MGGAC gives Co$_3$Si in Pm$\bar{3}$m a density of states within about 0.2 eV of the Fermi energy of 1.138 states/eV per atom, a ⟨v$_F$⟩ of 2.843 10⁵ m/s, a spin polarisation near the Fermi level of -67.15 % and a maximum local spin moment of 1.702 μB.

LDA predicts that HfRhCuAl in F$\bar{4}$3m has a density of states within about 0.2 eV of the Fermi energy of 0.589 states/eV per atom and a ⟨v$_F$⟩ of 4.158 10⁵ m/s.

LDA predicts that SnTe in Pnma (-3% biaxial strain in the (100) plane) has a density of states within about 0.2 eV of the Fermi energy of 0.090 states/eV per atom, a strain energy of 17.73 meV per atom and a ⟨σ$_∥$⟩ (tension positive) of -3.237 GPa.

HSE12s+SOC predicts that Ta$_6$O in C2/m (+1.2% (001) biaxial strain) has a density of states within about 0.2 eV of the Fermi energy of 0.427 states/eV per atom, a strain energy of 5.003 meV per atom and a ⟨σ$_∥$⟩ (tension positive) of 4.114 GPa.

HSEsol gives Sc2TeSe in P-6m2 a density of states within about 0.2 eV of the Fermi energy of 0.479 states/eV per atom and a ⟨v$_F$⟩ of 3.472 10⁵ m/s.

MGGAC gives Ti4AgInN2 in P-6m2 a density of states within about 0.2 eV of the Fermi energy of 0.519 states/eV per atom.

MS1 predicts that Zr$_2$NbB$_6$ in P6/mmm has a density of states within about 0.2 eV of the Fermi energy of 0.215 states/eV per atom.

r2SCAN+rVV10 gives Zr$_3$IrCu$_2$Zn$_3$ in P$\bar{6}$2m a density of states within about 0.2 eV of the Fermi energy of 0.685 states/eV per atom.